r²SCAN run on hexagonal boron nitride, C on the N site paired with B on the N site (C_N–B_N), expt. lattice, Q = -1 finished: Bader charge on a single B atom at 2.7 Å from the defect centre = 1.11 e, ⟨q_Bader⟩ over 2 N atoms at 3.3 Å from the defect centre = -2.22 e, ⟨q_Bader⟩ over 2 N atoms at 3.4 Å from the defect centre = -2.23 e, Bader charge on a single B atom at 3.7 Å from the defect centre = 2.22 e, ⟨q_Bader⟩ over 2 N atoms at 3.7 Å from the defect centre = -2.21 e, Bader charge on a single B atom at 4.0 Å from the defect centre = 2.21 e
r²SCAN run on added B atom in a-W39Si23N38, initially placed in the largest voids and relaxed, averaged over sites (remark: a learned potential made the glass) finished: electrons lost by B at its resting site (Bader analysis) = 0.52 e, Bader atomic volume of B in the relaxed resting position = 7.5 Å^3, m_B at the local minimum = 0 μ_B, shortest B–X distance (X = any atom), relaxed geometry = 1.44 Å
r²SCAN run on an extra B atom in amorphous W64B20N16, relaxed from the largest voids, mean over sites (remark: a learned potential made the glass) finished: Bader partial charge of boron at the transition state of the lowest-activation-energy hop = 0.01 e, atomic volume of B from Bader analysis, saddle point of the easiest hop = 7.1 Å^3, magnetic moment of B at the easiest hop's saddle = 0 μ_B, NN distance of B (saddle point, lowest-barrier hop) = 1.65 Å